Relaxed structures from a DFT study of these cases:
- a regular Ge-Ge bond with added H near the interface of GeO2 on Ge(001) (model 2)
- a regular Ge-Ge bond near the interface of GeO2 on Ge(001) (model 2)

They can include metastable forms and reference structures, such as a clean host or a free molecule. Learned potentials proposed many of the starting structures, and made any amorphous part.

A periodic cell (Ge124H5O64, charge -1), relaxed in r2SCAN:
193
Lattice="11.3532 0 0 0 11.3532 0 -0.3471 0.6245 28.2975" pbc="T T T"
O 11.112 2.512 0.054
Ge 4.571 4.311 0.087
O 6.201 8.165 0.094
Ge 7.636 1.669 0.175
O 0.684 8.409 0.168
O 3.976 9.775 0.316
O 9.867 10.17 0.866
O 9.542 4.493 1.025
Ge 5.21 8.955 1.322
Ge 2.907 5.697 1.404
Ge 5.859 2.827 1.541
Ge 11.076 9.021 1.533
Ge 8.401 5.715 1.639
Ge 8.711 11.341 1.617
Ge 2.25 0.754 1.738
Ge 0.38 2.44 1.728
Ge 1.373 4.41 2.829
Ge 4.127 7.276 2.831
Ge 9.816 7.313 2.836
Ge 6.913 10.143 2.798
Ge 4.194 1.639 2.945
Ge 1.296 10.226 2.996
Ge 9.926 1.503 3.106
Ge 6.97 4.382 3.068
Ge 11.262 5.856 4.228
Ge 5.58 0.173 4.33
Ge 2.723 8.69 4.29
Ge 8.329 8.68 4.255
Ge 8.459 2.99 4.407
Ge 2.806 3.104 4.359
Ge 5.548 5.907 4.352
Ge 11.268 0.131 4.56
Ge 9.893 4.448 5.746
Ge 1.293 7.269 5.717
Ge 4.169 10.091 5.737
Ge 1.397 1.635 5.792
Ge 6.989 1.584 5.781
Ge 4.154 4.498 5.812
Ge 7.007 7.279 5.765
Ge 9.75 10.049 5.789
Ge 2.778 0.18 7.177
Ge -0.049 3.039 7.189
Ge 5.582 3.04 7.184
Ge 8.444 5.849 7.159
Ge 2.71 5.89 7.197
Ge 5.587 8.698 7.179
Ge 11.212 8.652 7.175
Ge 8.391 11.51 7.203
Ge 4.17 1.607 8.611
Ge 9.853 1.594 8.571
Ge 7.013 4.449 8.595
Ge 1.326 4.451 8.643
Ge 9.833 7.239 8.63
Ge 4.163 7.288 8.596
Ge 1.306 10.121 8.554
Ge 6.988 10.112 8.635
Ge 2.749 3.019 10.049
Ge 8.439 3.017 9.982
Ge 5.584 5.866 10.02
Ge 2.736 8.722 9.969
Ge 8.404 8.663 10.032
Ge -0.092 11.535 10.01
Ge 5.587 11.563 10.03
Ge -0.099 5.845 10.065
Ge 7.03 1.631 11.426
Ge 1.36 7.3 11.409
Ge 4.159 10.117 11.396
Ge 9.842 10.088 11.418
Ge 1.314 1.6 11.471
Ge 4.181 4.446 11.463
Ge 9.821 4.402 11.456
Ge 6.967 7.282 11.489
Ge -0.063 8.677 12.834
Ge 2.786 11.526 12.831
Ge 8.349 11.453 12.792
Ge -0.115 3.02 12.91
Ge 5.626 3.048 12.881
Ge 8.399 5.821 12.869
Ge 2.767 5.909 12.852
Ge 5.555 8.763 12.878
Ge 9.765 1.484 14.194
Ge 4.198 1.6 14.242
Ge 9.873 7.23 14.229
Ge 1.399 10.066 14.241
Ge 1.31 4.551 14.265
Ge 4.135 7.342 14.335
Ge 6.816 10.3 14.339
Ge 7.001 4.461 14.401
Ge 8.225 8.614 15.368
Ge 2.786 3.111 15.518
Ge -0.019 11.521 15.536
Ge 8.388 2.886 15.649
Ge -0.14 5.876 15.793
Ge 5.858 6.274 15.757
Ge 2.699 8.678 15.825
Ge 5.305 0.379 16.1
O 7.13 7.434 16.127
H 3.667 3.962 16.445
Ge 1.239 1.803 16.813
Ge 10.107 3.993 16.937
O 8.905 9.275 16.855
H 4.136 1.247 16.989
Ge 7.021 1.682 17.269
Ge 1.055 7.465 17.279
Ge 10.405 10.081 17.256
O 5.282 6.12 17.445
Ge 4.01 10.024 17.419
O 0.05 2.934 17.541
O 0.08 8.8 17.937
O 6.025 2.86 18.233
Ge 2.682 0.625 18.39
O 9.203 4.252 18.443
O 9.957 11.221 18.517
O 4.533 8.768 18.591
O 1.681 6.601 18.72
Ge 5.321 7.225 18.814
O 7.306 10.292 18.947
Ge 8.317 11.757 18.917
O 3.353 2.019 19.329
O 1.51 11.178 19.488
Ge 5.03 2.398 19.595
O 6.819 7.629 19.655
O 4.433 6.25 19.985
Ge 9.835 4.251 20.061
O 5.69 0.87 20.169
O 10.759 5.734 20.246
Ge 1.155 5.899 20.237
H 8.472 1.056 20.288
Ge 7.287 9.194 20.285
O 10.804 2.86 20.517
O 1.851 4.293 20.526
O 5.191 3.55 20.891
O 8.389 4.062 21.009
O 8.856 9.025 21.013
Ge 1.064 11.308 21.149
Ge 5.025 5.235 21.272
Ge 0.931 3.081 21.428
O 10.716 11.056 21.398
O 1.548 6.903 21.618
O 6.339 9.917 21.6
O 1.62 1.519 21.736
Ge 5.738 11.543 21.769
O 6.488 5.834 22.01
O 1.808 9.973 21.984
Ge 9.738 9.906 22.249
O 3.97 8.277 22.332
Ge 7.883 4.89 22.447
O 3.815 5.369 22.522
O 4.198 11.307 22.545
O 6.548 1.378 22.736
Ge 2.943 6.865 22.663
Ge 3.321 9.837 22.801
O 9.245 5.863 22.928
O 0.548 3.728 23.012
O 10.418 8.568 23.139
O 8.765 10.902 23.319
O 7.516 3.827 23.772
Ge 9.376 7.345 23.829
O 7.724 7.941 23.987
Ge 6.734 2.333 24.173
O 0.586 11.008 24.218
O 2.572 6.987 24.374
H 1.328 10.398 24.385
O 3.002 9.761 24.548
Ge 0.919 3.282 24.655
O 2.553 2.662 24.767
Ge 8.46 11.193 25.012
O 5.333 2.801 25.099
O 7.842 1.467 25.208
O 10.267 7.067 25.288
O 5.106 8.102 25.335
Ge 3.354 8.221 25.35
O -0.152 2.104 25.385
Ge 6.818 8.465 25.393
O 0.738 4.779 25.508
O 7.139 10.18 25.587
Ge 0.107 11.752 25.714
Ge 3.823 2.721 25.954
O 9.852 11.114 26.079
Ge 10.783 5.69 26.2
O 9.365 4.709 26.528
O 7.528 7.527 26.687
O 2.536 8.173 26.877
O 3.869 1.284 26.966
O 3.519 4.118 26.972
O 1.282 11.363 26.958
H 6.616 1.808 27.204
O 5.342 6.086 27.639
O 0.133 6.394 27.628
Ge 2.682 11.782 27.967
Ge 9.162 3.862 28.055
Ge 6.609 7.21 28.146
Ge 1.324 7.62 28.057

A periodic cell (Ge124H5O64, charge -1), relaxed in r2SCAN:
193
Lattice="11.3532 0 0 0 11.3532 0 -0.3471 0.6245 28.2975" pbc="T T T"
O 11.104 2.519 0.049
Ge 4.561 4.321 0.092
O 6.209 8.171 0.092
Ge 7.623 1.675 0.181
O 0.689 8.429 0.17
O 3.992 9.793 0.291
O 9.861 10.178 0.864
O 9.536 4.49 1.035
Ge 5.21 8.966 1.312
Ge 2.899 5.699 1.413
Ge 5.853 2.838 1.544
Ge 11.072 9.033 1.534
Ge 8.398 5.719 1.643
Ge 8.706 11.348 1.618
Ge 2.253 0.763 1.73
Ge 0.377 2.444 1.722
Ge 1.368 4.41 2.832
Ge 4.126 7.284 2.824
Ge 9.816 7.319 2.832
Ge 6.909 10.148 2.796
Ge 4.191 1.646 2.947
Ge 1.296 10.236 2.991
Ge 9.925 1.51 3.102
Ge 6.965 4.389 3.071
Ge 11.26 5.861 4.225
Ge 5.579 0.178 4.327
Ge 2.721 8.696 4.281
Ge 8.328 8.685 4.251
Ge 8.457 2.994 4.404
Ge 2.802 3.109 4.361
Ge 5.544 5.914 4.35
Ge 11.268 0.138 4.556
Ge 9.892 4.452 5.74
Ge 1.294 7.274 5.711
Ge 4.168 10.09 5.728
Ge 1.394 1.639 5.792
Ge 6.99 1.588 5.779
Ge 4.152 4.503 5.812
Ge 7.009 7.281 5.759
Ge 9.749 10.055 5.785
Ge 2.779 0.178 7.165
Ge 8.392 0.163 7.203
Ge -0.053 3.044 7.184
Ge 5.582 3.041 7.182
Ge 8.443 5.85 7.153
Ge 2.71 5.898 7.196
Ge 5.589 8.698 7.168
Ge 11.209 8.654 7.167
Ge 1.305 10.124 8.541
Ge 4.17 1.596 8.6
Ge 9.849 1.605 8.574
Ge 1.324 4.455 8.634
Ge 7.014 4.452 8.59
Ge 9.833 7.239 8.622
Ge 4.172 7.293 8.592
Ge 6.986 10.11 8.626
Ge 2.747 3.01 10.024
Ge 8.432 3.024 9.989
Ge 5.585 5.86 10.02
Ge 2.742 8.73 9.953
Ge 8.401 8.661 10.022
Ge -0.083 11.544 10
Ge 5.584 11.552 10.026
Ge -0.102 5.844 10.059
Ge 7.012 1.629 11.422
Ge 4.187 4.41 11.441
Ge 1.385 7.291 11.381
Ge 4.144 10.124 11.404
Ge 9.86 10.08 11.388
Ge 1.322 1.607 11.467
Ge 9.812 4.416 11.462
Ge 6.982 7.267 11.488
Ge 2.786 5.876 12.81
Ge -0.019 8.691 12.788
Ge 8.392 11.477 12.755
Ge -0.118 3.021 12.898
Ge 5.619 3.036 12.896
Ge 8.401 5.819 12.901
Ge 5.503 8.7 12.86
Ge 2.791 11.553 12.854
Ge 9.758 1.508 14.205
Ge 1.308 4.557 14.234
Ge 9.942 7.258 14.184
Ge 1.399 10.082 14.23
Ge 6.894 10.201 14.216
Ge 4.207 1.599 14.306
Ge 6.948 4.476 14.413
Ge 4.083 7.305 14.36
Ge 8.281 8.561 15.364
Ge 2.771 3.135 15.516
Ge -0.05 11.509 15.53
Ge 8.36 2.91 15.642
Ge -0.099 5.914 15.782
Ge 5.887 6.323 15.814
Ge 2.749 8.787 15.833
Ge 5.511 11.483 15.843
O 7.489 7.078 15.947
H 3.611 3.979 16.486
Ge 1.183 1.836 16.77
Ge 5.01 9.184 16.756
Ge 10.081 4.049 16.906
O 8.826 9.33 16.858
Ge 6.989 1.596 17.181
Ge 1.109 7.524 17.27
Ge 10.362 10.085 17.264
O 0.021 2.976 17.51
O 5.492 6.084 17.549
O 0.032 8.791 17.914
H 3.64 11.243 18.048
O 5.887 2.716 18.102
O 9.195 4.305 18.423
Ge 2.523 0.836 18.489
O 4.58 8.727 18.503
O 9.92 11.209 18.541
O 1.69 6.651 18.728
Ge 5.356 7.21 18.903
Ge 8.27 11.753 18.896
O 7.257 10.289 18.986
O 3.278 2.252 19.281
O 1.469 11.245 19.539
Ge 4.987 2.421 19.57
O 6.822 7.632 19.799
Ge 9.814 4.322 20.043
O 4.416 6.256 20.037
O 5.529 0.867 20.186
O 10.74 5.804 20.232
Ge 1.136 5.963 20.239
H 8.397 1.096 20.251
Ge 7.266 9.227 20.356
O 10.771 2.928 20.529
O 1.816 4.355 20.553
O 5.272 3.579 20.839
O 8.355 4.161 20.977
O 8.851 9.094 21.054
Ge 1.039 11.37 21.212
Ge 5.01 5.228 21.313
Ge 0.892 3.15 21.451
O 10.694 11.128 21.455
O 1.529 6.948 21.635
O 1.611 1.593 21.742
O 6.316 9.97 21.653
Ge 5.684 11.586 21.798
O 1.798 10.019 22
O 6.436 5.825 22.12
Ge 9.724 9.963 22.298
O 3.946 8.293 22.354
Ge 7.882 4.921 22.463
O 3.766 5.352 22.531
O 4.183 11.326 22.642
O 6.522 1.443 22.714
Ge 2.925 6.871 22.675
Ge 3.298 9.85 22.84
O 9.237 5.913 22.927
O 0.504 3.773 23.041
O 10.41 8.621 23.177
O 8.739 10.948 23.362
O 7.595 3.816 23.776
Ge 9.367 7.383 23.845
O 7.717 7.986 23.997
Ge 6.731 2.365 24.172
O 0.558 11.046 24.226
O 2.571 6.976 24.391
H 1.27 10.402 24.394
O 2.946 9.751 24.577
Ge 0.904 3.318 24.675
O 2.538 2.697 24.762
O 5.319 2.868 25.066
Ge 8.437 11.216 25.057
O 7.79 1.479 25.239
O 10.256 7.09 25.302
O 5.092 8.132 25.334
O -0.164 2.135 25.401
Ge 3.338 8.216 25.369
Ge 6.805 8.482 25.41
O 0.729 4.807 25.543
O 7.133 10.191 25.639
Ge 0.093 11.784 25.731
Ge 3.818 2.751 25.941
O 9.839 11.154 26.112
Ge 10.761 5.711 26.219
O 9.346 4.724 26.536
O 7.515 7.517 26.682
O 3.87 1.301 26.936
O 2.537 8.151 26.902
O 3.507 4.131 26.977
O 1.28 11.385 26.958
H 6.595 1.812 27.216
O 5.328 6.098 27.642
O 0.096 6.417 27.653
Ge 2.693 11.802 27.954
Ge 9.151 3.866 28.059
Ge 6.606 7.21 28.15
Ge 1.309 7.623 28.077

A periodic cell (Ge124H5O64, net moment 1 μB), relaxed in r2SCAN:
193
Lattice="11.3532 0 0 0 11.3532 0 -0.3471 0.6245 28.2975" pbc="T T T"
O 11.107 2.517 0.054
Ge 4.566 4.316 0.09
O 6.2 8.165 0.094
Ge 7.628 1.671 0.177
O 0.689 8.422 0.176
O 3.982 9.785 0.305
O 9.865 10.175 0.867
O 9.536 4.486 1.038
Ge 5.207 8.96 1.315
Ge 2.905 5.696 1.414
Ge 5.856 2.832 1.542
Ge 11.073 9.028 1.536
Ge 8.398 5.716 1.641
Ge 8.707 11.345 1.616
Ge 2.25 0.758 1.733
Ge 0.377 2.442 1.726
Ge 1.37 4.408 2.832
Ge 4.126 7.279 2.829
Ge 9.815 7.316 2.834
Ge 6.91 10.145 2.794
Ge 4.192 1.641 2.945
Ge 1.296 10.232 2.994
Ge 9.924 1.506 3.104
Ge 6.966 4.385 3.069
Ge 11.261 5.858 4.224
Ge 5.58 0.174 4.326
Ge 5.546 5.91 4.35
Ge 2.721 8.693 4.283
Ge 8.326 8.683 4.251
Ge 8.458 2.992 4.403
Ge 2.804 3.105 4.36
Ge 11.268 0.135 4.557
Ge 9.893 4.449 5.74
Ge 1.294 7.271 5.712
Ge 4.169 10.088 5.729
Ge 1.395 1.637 5.791
Ge 6.991 1.586 5.778
Ge 4.153 4.501 5.81
Ge 7.007 7.281 5.76
Ge 9.748 10.053 5.783
Ge 8.445 5.85 7.149
Ge 2.781 0.177 7.164
Ge 8.394 0.162 7.201
Ge -0.051 3.042 7.185
Ge 5.583 3.041 7.178
Ge 2.711 5.894 7.194
Ge 5.585 8.695 7.173
Ge 11.209 8.653 7.164
Ge 1.306 10.121 8.537
Ge 4.173 1.599 8.598
Ge 9.852 1.601 8.575
Ge 1.326 4.452 8.635
Ge 7.016 4.453 8.584
Ge 9.834 7.238 8.619
Ge 4.166 7.287 8.597
Ge 6.987 10.112 8.624
Ge 2.75 3.008 10.027
Ge 8.435 3.029 9.982
Ge 5.585 5.853 10.018
Ge 2.731 8.725 9.956
Ge 8.401 8.66 10.015
Ge -0.075 11.54 9.999
Ge 5.59 11.559 10.023
Ge -0.098 5.846 10.056
Ge 7.014 1.645 11.419
Ge 4.184 4.411 11.448
Ge 1.369 7.295 11.396
Ge 4.143 10.128 11.384
Ge 9.86 10.078 11.382
Ge 1.326 1.605 11.471
Ge 9.821 4.412 11.455
Ge 6.976 7.272 11.477
Ge 8.412 11.501 12.734
Ge 2.777 5.877 12.814
Ge -0.05 8.683 12.81
Ge 5.495 8.709 12.84
Ge -0.11 3.022 12.9
Ge 5.614 3.034 12.912
Ge 8.404 5.825 12.879
Ge 2.799 11.541 12.85
Ge 9.779 1.503 14.206
Ge 1.324 4.541 14.247
Ge 9.918 7.231 14.215
Ge 1.393 10.083 14.222
Ge 6.934 10.19 14.161
Ge 4.207 1.577 14.323
Ge 4.111 7.286 14.339
Ge 6.992 4.463 14.4
Ge 8.274 8.578 15.372
Ge 2.79 3.128 15.548
Ge -0.02 11.522 15.542
Ge 8.38 2.898 15.646
Ge -0.11 5.88 15.791
Ge 5.883 6.265 15.78
Ge 2.655 8.656 15.788
Ge 5.659 11.525 15.806
O 7.251 7.338 16.118
H 3.643 3.98 16.498
Ge 1.19 1.847 16.798
Ge 4.713 9.439 16.797
O 8.829 9.415 16.82
Ge 10.076 4.035 16.938
Ge 7.046 1.621 17.243
Ge 1.046 7.478 17.312
Ge 10.38 10.11 17.265
O 0.024 2.977 17.538
O 5.374 6.093 17.489
O 0.003 8.781 17.923
H 3.635 11.265 17.977
O 5.88 2.72 18.085
O 9.178 4.289 18.442
Ge 2.523 0.841 18.514
O 4.623 8.774 18.474
O 9.959 11.243 18.541
O 1.673 6.646 18.758
Ge 5.375 7.223 18.843
O 7.3 10.311 18.985
Ge 8.317 11.766 18.951
O 3.296 2.244 19.295
Ge 5.005 2.434 19.578
O 1.541 11.179 19.558
O 6.849 7.646 19.711
O 4.436 6.305 20.005
Ge 9.805 4.307 20.066
O 5.568 0.884 20.177
O 10.726 5.793 20.233
H 8.447 1.1 20.306
Ge 1.122 5.945 20.272
Ge 7.281 9.223 20.338
O 10.766 2.909 20.525
O 1.802 4.337 20.562
O 5.295 3.623 20.808
O 8.352 4.136 21.003
O 8.855 9.073 21.049
Ge 1.048 11.337 21.22
Ge 5.029 5.274 21.283
O 10.698 11.098 21.425
Ge 0.881 3.125 21.459
O 6.308 9.957 21.62
O 1.616 1.571 21.715
O 1.521 6.936 21.657
Ge 5.691 11.579 21.788
O 1.788 9.994 22.032
O 6.463 5.874 22.071
O 3.949 8.289 22.345
Ge 9.728 9.947 22.296
Ge 7.873 4.932 22.471
O 3.783 5.364 22.497
O 4.173 11.321 22.599
O 6.517 1.437 22.711
Ge 2.931 6.872 22.684
Ge 3.305 9.842 22.846
O 9.241 5.904 22.938
O 0.483 3.736 23.046
O 10.417 8.609 23.175
O 8.742 10.944 23.344
O 7.532 3.842 23.778
Ge 9.373 7.377 23.855
O 7.725 7.984 23.999
Ge 6.718 2.362 24.172
O 0.561 11.066 24.218
O 2.585 6.971 24.398
H 1.262 10.412 24.379
O 2.967 9.75 24.582
Ge 0.896 3.307 24.687
O 2.532 2.691 24.764
Ge 8.437 11.217 25.042
O 5.308 2.839 25.076
O 7.807 1.488 25.216
O 10.262 7.093 25.312
O 5.101 8.119 25.334
O -0.168 2.132 25.428
Ge 3.35 8.214 25.378
Ge 6.811 8.484 25.411
O 0.727 4.811 25.527
O 7.124 10.199 25.617
Ge 0.089 11.778 25.736
Ge 3.807 2.739 25.948
O 9.834 11.138 26.1
Ge 10.766 5.71 26.224
O 9.35 4.723 26.538
O 7.524 7.529 26.689
O 3.858 1.29 26.944
O 2.542 8.152 26.906
O 3.503 4.123 26.981
O 1.273 11.365 26.96
H 6.601 1.805 27.211
O 5.336 6.088 27.638
O 0.109 6.406 27.658
Ge 2.682 11.789 27.958
Ge 9.154 3.864 28.06
Ge 6.606 7.208 28.147
Ge 1.314 7.62 28.08

A periodic cell (Ge124H5O64, net moment 1 μB), relaxed in r2SCAN:
193
Lattice="11.3532 0 0 0 11.3532 0 -0.3471 0.6245 28.2975" pbc="T T T"
O 11.106 2.513 0.057
Ge 4.563 4.318 0.09
O 6.2 8.171 0.1
Ge 7.628 1.672 0.173
O 0.667 8.405 0.166
O 3.967 9.776 0.324
O 9.859 10.176 0.868
O 9.535 4.493 1.028
Ge 5.204 8.959 1.323
Ge 2.899 5.701 1.409
Ge 5.854 2.833 1.54
Ge 11.067 9.023 1.531
Ge 8.394 5.717 1.634
Ge 8.702 11.347 1.616
Ge 2.243 0.757 1.735
Ge 0.373 2.443 1.729
Ge 1.365 4.413 2.829
Ge 4.12 7.28 2.832
Ge 9.806 7.316 2.833
Ge 6.904 10.15 2.798
Ge 4.186 1.644 2.941
Ge 1.289 10.231 2.992
Ge 9.918 1.508 3.106
Ge 6.964 4.388 3.067
Ge 11.254 5.861 4.224
Ge 5.571 0.181 4.328
Ge 5.542 5.912 4.349
Ge 2.716 8.697 4.287
Ge 8.319 8.686 4.251
Ge 8.453 2.996 4.405
Ge 2.799 3.108 4.356
Ge 11.261 0.135 4.556
Ge 9.886 4.455 5.743
Ge 1.286 7.276 5.712
Ge 4.159 10.099 5.736
Ge 1.389 1.641 5.787
Ge 6.982 1.592 5.779
Ge 4.146 4.503 5.807
Ge 6.998 7.287 5.761
Ge 9.74 10.055 5.783
Ge 2.768 0.189 7.176
Ge 8.385 0.166 7.198
Ge -0.054 3.046 7.184
Ge 5.575 3.049 7.179
Ge 2.702 5.895 7.19
Ge 8.436 5.859 7.153
Ge 5.577 8.705 7.175
Ge 11.201 8.658 7.166
Ge 1.29 10.127 8.546
Ge 4.164 1.616 8.606
Ge 9.847 1.605 8.566
Ge 1.32 4.458 8.638
Ge 7.006 4.462 8.586
Ge 9.828 7.245 8.625
Ge 4.152 7.294 8.588
Ge 6.98 10.121 8.627
Ge 2.746 3.029 10.045
Ge 8.436 3.037 9.971
Ge 5.574 5.874 10.015
Ge 2.715 8.721 9.955
Ge 8.395 8.671 10.024
Ge -0.1 11.544 10.009
Ge 5.58 11.571 10.024
Ge -0.107 5.85 10.063
Ge 7.017 1.661 11.405
Ge 1.348 7.305 11.409
Ge 4.133 10.124 11.368
Ge 9.835 10.087 11.414
Ge 1.309 1.613 11.463
Ge 9.815 4.413 11.456
Ge 4.172 4.459 11.463
Ge 6.97 7.283 11.481
Ge -0.073 8.684 12.841
Ge 5.498 8.737 12.845
Ge 2.777 11.524 12.821
Ge 8.36 11.507 12.767
Ge -0.12 3.025 12.904
Ge 5.638 3.076 12.882
Ge 8.391 5.828 12.881
Ge 2.757 5.915 12.855
Ge 9.771 1.501 14.204
Ge 4.218 1.59 14.209
Ge 9.884 7.221 14.239
Ge 1.397 10.072 14.24
Ge 6.863 10.227 14.225
Ge 1.309 4.542 14.259
Ge 7.006 4.472 14.426
Ge 4.123 7.334 14.354
Ge 8.233 8.602 15.408
Ge 2.809 3.099 15.495
Ge -0.024 11.516 15.534
Ge 8.408 2.9 15.665
Ge -0.121 5.867 15.815
Ge 5.852 6.28 15.785
Ge 2.688 8.685 15.83
Ge 5.458 11.627 16.053
O 7.105 7.466 16.162
H 3.686 3.945 16.431
H 4.318 1.182 16.795
Ge 1.269 1.781 16.787
O 8.87 9.356 16.858
Ge 10.143 3.976 16.962
Ge 7.083 1.66 17.288
Ge 1.06 7.465 17.306
Ge 10.406 10.096 17.274
Ge 4.033 10.026 17.403
O 0.11 2.927 17.535
O 5.267 6.136 17.465
O 0.044 8.781 17.934
O 6.019 2.811 18.197
Ge 2.64 0.551 18.408
O 9.231 4.212 18.461
O 9.984 11.23 18.544
O 4.513 8.785 18.599
O 1.686 6.609 18.74
Ge 5.309 7.243 18.836
O 7.322 10.309 18.975
Ge 8.348 11.76 18.966
O 3.37 1.991 19.205
O 1.495 11.119 19.503
Ge 5.03 2.372 19.573
O 6.812 7.652 19.658
O 4.418 6.267 19.997
Ge 9.857 4.228 20.085
O 5.667 0.853 20.18
H 8.493 1.067 20.332
O 10.774 5.716 20.25
Ge 1.169 5.888 20.259
Ge 7.287 9.205 20.312
O 10.835 2.835 20.508
O 1.872 4.281 20.528
O 5.158 3.546 20.845
O 8.415 4.029 21.034
O 8.863 9.035 21.022
Ge 1.068 11.29 21.178
Ge 5.02 5.226 21.262
Ge 0.956 3.063 21.428
O 10.719 11.064 21.419
O 1.56 6.887 21.64
O 6.338 9.924 21.622
O 1.675 1.505 21.689
Ge 5.73 11.549 21.793
O 6.501 5.817 21.966
O 1.816 9.953 21.995
O 3.978 8.267 22.345
Ge 9.735 9.912 22.27
Ge 7.889 4.885 22.451
O 3.829 5.354 22.529
O 4.192 11.3 22.568
O 6.53 1.409 22.734
Ge 2.958 6.852 22.683
Ge 3.326 9.823 22.824
O 9.243 5.873 22.921
O 0.548 3.692 23.008
O 10.415 8.576 23.156
O 8.754 10.915 23.322
O 7.501 3.845 23.785
Ge 9.37 7.347 23.837
O 7.718 7.944 23.988
Ge 6.729 2.344 24.186
O 0.595 11.035 24.211
O 2.587 6.97 24.392
H 1.316 10.402 24.381
O 2.991 9.748 24.564
Ge 0.919 3.28 24.661
O 2.555 2.668 24.768
Ge 8.456 11.198 25.019
O 5.333 2.808 25.118
O 7.843 1.475 25.21
O 10.255 7.07 25.298
O 5.106 8.107 25.342
O -0.15 2.11 25.404
Ge 3.355 8.213 25.368
Ge 6.817 8.47 25.398
O 0.728 4.791 25.484
O 7.135 10.186 25.589
Ge 0.106 11.755 25.718
Ge 3.818 2.726 25.963
O 9.854 11.111 26.076
Ge 10.778 5.688 26.2
O 9.361 4.705 26.526
O 7.526 7.531 26.691
O 2.537 8.166 26.894
O 3.863 1.286 26.971
O 3.505 4.119 26.983
O 1.279 11.352 26.959
H 6.604 1.802 27.208
O 5.329 6.095 27.639
O 0.134 6.381 27.63
Ge 2.676 11.781 27.966
Ge 9.156 3.863 28.055
Ge 6.602 7.214 28.145
Ge 1.313 7.618 28.063
